Calculated properties

r2SCAN+rVV10 gives orthorhombic NaCuTe (Pnma, #62) an energy of formation of -0.55 eV per atom.
r²SCAN predicts that Cr3NiSi4 (R3) has a shear modulus of 111 GPa and a Young's modulus of 269 GPa.
G₀W₀@r2SCAN gives rhombohedral Mg₃Al₃N₅ (R3m, #160) a least direct gap by G0W0 from r2SCAN of 3.38 eV and an excess of the least direct gap over the band gap by G0W0 from r2SCAN of 0.00 eV.
r2SCAN+U predicts that Fe2SiO5 (I41/amd) has a largest atomic moment of 4.02 μB, a magnetisation of 0.00 T and a lead of parallel spins over the best other order of -79 meV per magnetic atom.
r²SCAN predicts that monoclinic AgHf₂O₃(BO₃) (C2/c, #15) has an energy of formation of -2.91 eV per atom.
r²SCAN gives trigonal W₂RuC (P-3m1, #164) an energy of formation of 0.04 eV per atom.
HSE predicts that cubic Ni₃B₇O₁₃Br (F-43c, #219) has a calculated least direct gap of 4.56 eV.
r2SCAN+rVV10 predicts that Co2Sc2Se5 (Cm) has a density of 4.94 g/cm³, an energy above competing phases of 35 meV/atom and a cohesive energy of 4.74 eV/atom.
r2SCAN+U predicts that monoclinic Ba₂LaWO₆ (P2₁/c, #14) has a density of 7.17 g/cm³.
r²SCAN predicts that orthorhombic MnAlO₃ (Pnma, #62) has a largest atomic moment of 3.32 μB, a magnetisation of 0.00 T and a lead of parallel spins over the best other order of -3 meV per magnetic atom.
r2SCAN+rVV10 predicts that the (331) surface of cubic BAs (F-43m) (remark: may be polar) has a surface energy of 2.11 J/m².
r²SCAN predicts that orthorhombic MoZn₅ (Cmmm, #65) has a bulk modulus of 130 GPa.
r2SCANh predicts that rhombohedral CuFe(BO₃)₂ (R-3, #148) has a calculated least direct gap of 1.85 eV, a density of 4.57 g/cm³ and an energy above competing phases of 87 meV/atom.
r²SCAN predicts that monoclinic LaYIrO₅ (C2/m, #12) has a volume of 14.4 Å³ per atom.
r²SCAN gives Ga4O3 (P1) an energy of formation of -1.29 eV per atom.
r2SCAN+rVV10 gives hexagonal HgThMoSe₆ (P-62c, #190) a volume of 22.4 Å³ per atom.
r2SCAN+rVV10 predicts that Ba3SnO (P63/mmc) has a bulk modulus of 33 GPa.
r²SCAN gives tetragonal Sc₄MnRuIn₂ (P4/mmm, #123) a volume of 20.2 Å³ per atom.
r²SCAN predicts that In8C (P21/c) has a net moment of 0.00 μB per atom.
r²SCAN gives monoclinic KFeS₂ (C2/c, #15) a bulk modulus of 21 GPa.
r²SCAN gives monoclinic Cr₆Pt (C2/m, #12) a largest atomic moment of 2.85 μB, a magnetisation of 0.00 T and a size of the spin polarisation at Fermi level of 0.00 %.
r2SCAN+rVV10 predicts that the (101) facet of tetragonal Zn₃SnGe₂Sb₂Te₂ (I-4m2, #119) has a surface energy of 0.64 J/m².
r²SCAN gives orthorhombic Mg₂MnAl₃ (Cmcm, #63) a largest atomic moment of 3.10 μB, a magnetisation of 0.00 T, a size of the spin polarisation at Fermi level of 0.00 % and a lead of parallel spins over the best other order of -82 meV per magnetic atom.
r²SCAN predicts that orthorhombic Ca₂AlF₇ (Pnma, #62) has a density of 3.12 g/cm³, an energy above competing phases of 1 meV/atom and a cohesive energy of 5.48 eV/atom.